* Cu2O(100) with 5.6 bridging OH per nm² (a model of copper's native oxide), reaction O-H* + MoO2Br2 → O-MoO2Br* + HBr, 1.43 nm² cell, gas at 10 Pa: transition-state theory on rev-vdW-DF2//r2SCAN+rVV10 (remark: this method missed its lab check on sticking probabilities; an electron probably moves on adsorption; its electronic state is in doubt; the path was followed in a higher electronic state) log10 of the site-normalized net reaction rate in s⁻¹ at 150 °C, with competing channels neglected 2.9, log10 of the site-normalized net reaction rate in s⁻¹ at 250 °C, with competing channels neglected 2.2, log10 of the site-normalized net reaction rate in s⁻¹ at 350 °C, with competing channels neglected 1.7, log10 of the site-normalized net reaction rate in s⁻¹ at 450 °C, with competing channels neglected 1.4
* the first intermediate in the aqueous cleavage of the Si-O bond of SiF3-OSi(OH)2F (a cluster model of SiO2) by HF2⁻, 3 further explicit waters, etchant at 1 mol/L, associative path; at this point: adduct: B3LYP-D4/C-PCM d(Si–O) for the bond to the leaving group 1.646 Å
* perovskite compound SrTiO3, C2/m film in (111) orientation, strained -3% along both in-plane directions, a ≤ b ≤ c in the pseudocubic basis: PBEsol (remark: not checked against measurements) lattice parameter a 3.830 Å, b 3.848 Å, c-axis lattice constant 3.848 Å, formula unit volume Vfu 56.60 Å³, average bond angle at anions shared by neighboring octahedra 168.7 deg, largest deviation of α, β or γ from 90° 2.1 deg
* corundum (Al2O3), Al-site vacancy (V_{Al}), charge -2, spin 1/2, about C1 symmetry, nucleus: Al with 6 O at 1.86 to 1.94 Å, 1.89 Å from the atom with the most spin: PBEsol on HSE06 geometries quadrupole coupling constant CQ(²⁷Al) -2.79 MHz, atomic spin population (Voronoi partitioning) -0.003 electrons
* (101)-oriented SiO2 in the alpha-cristobalite phase with 4.9 surface F atoms per nm², etch step (*O)SiF3 + H2O(g) → *OH + SiF3(OH)(g) (H2O breaking the last Si-O back bond; once the site has reacted with 2 HF), 1.63 nm² supercell: HSE06-D3(BJ)//r2SCAN+rVV10 with a CCSD(T) cluster correction (remark: r2SCAN+rVV10 missed its lab check on barriers) ΔE‡ relative to the adsorbed reactants 1.53 eV, transition state energy ETS referenced to the free reactants 1.03 eV, transition-state energy relative to the adsorbed products 1.35 eV
* the reaction Ti(CH3CH(CH3)OH)(CH3CH(CH3)O)N* → Ti(CH3CH(CH3)O)N* + CH3CH(CH3)OH* on N/Ti-terminated TiN(100): harmonic transition-state theory on r2SCAN+rVV10//rev-vdW-DF2 (remark: the same calculation in rev-vdW-DF2 missed its lab check on barriers) lg(k_fwd/s⁻¹) at 200 °C 5.3, lg(k_fwd/s⁻¹) at 300 °C 6.5, lg(k_fwd/s⁻¹) at 400 °C 7.4
* Co (0001), bare, reaction MoO2Cl2 → MoO2Cl* + Cl* at a full inhibitor layer of ethanol (bound by EtOH → C2H5O* + ½ H2; 5.4 per nm²), less one molecule per cell,, surface cell area 1.47 nm², p = 10 Pa: transition-state theory on rev-vdW-DF2//r2SCAN+rVV10 (remark: not checked against measurements; a higher saddle may lie on the way; the product can fall back, so it assumes a further step that takes 1 s; the reference layer relaxed to a lower form; with estimated vibrations) log10 of the site-normalized net reaction rate in s⁻¹ at 250 °C, with competing channels neglected -0.4, log10 of the site-normalized net reaction rate in s⁻¹ at 400 °C, with competing channels neglected -0.5, log10 of the site-normalized net reaction rate in s⁻¹ at 550 °C, with competing channels neglected -2.4
* pristine am-InGaZnO4 surface, C atom (bonded to 3 H and Si; C-Si 1.86 Å; one of 5 alike) of intact adsorbed SiMe3(NHSiMe3), adsorbed at a surface density of 0.86 × 10¹⁴ per cm²: PBEsol ΔSCF on r2SCAN+rVV10 geometries (remark: not checked against measurements; one small patch, and a learned potential made the glass; a bond of the surface opens) core-level C 1s binding-energy shift (relative to C bonded to 3 H and Si in gaseous SiMe3(NHSiMe3)) 0.19 eV